First-principles data

Compound  Method  Remark  Result
SiC(110) (F-43m) on La2Si2O7(011) (P21/c), coincidence cell 2  r2SCAN+rVV10  -  work of separation per unit area 1.34 J/m²; shortest interatomic distance across the interface 1.71 angstrom; interfacial dipole energy 3.62 eV
CdTe(110) (F-43m) on GdNbO4(110) (C2/c)  r2SCAN+rVV10  -  work of separation per unit area 0.445 J/m²; shortest interatomic distance across the interface 2.29 angstrom; interfacial dipole energy 1.30 eV
Sn(100) (I41/amd) on ZnTe(110) (F-43m)  r2SCAN+rVV10  this method failed a lab check: work of separation  work of separation per unit area 0.347 J/m²
Ca(100) (Fm-3m) on Ca4As2O(001) (I4/mmm)  r2SCAN+rVV10  this method failed a lab check: work of separation  work of separation per unit area 0.678 J/m²
TbMg(100) (Pm-3m) on Cu2ZnSnSe4(100) (I-4)  r2SCAN+rVV10  this method failed a lab check: work of separation  work of separation per unit area 3.27 J/m²
LaRh2(110) (Fd-3m) on CeO2(110) (Fm-3m)  r2SCAN+rVV10  this method failed a lab check: work of separation  work of separation per unit area 2.32 J/m²
Sr2B2O5(001) (P21/c) on BaCu2S2(100) (Pnma)  r2SCAN+rVV10  -  work of separation per unit area 1.14 J/m²; shortest interatomic distance across the interface 1.93 angstrom; interfacial dipole energy -1.58 eV
P42/nmc HfO2(100) on C2/c GdNbO4(010)  r2SCAN+rVV10  -  work of separation per unit area 1.53 J/m²; shortest interatomic distance across the interface 2.16 angstrom; interfacial dipole energy -0.357 eV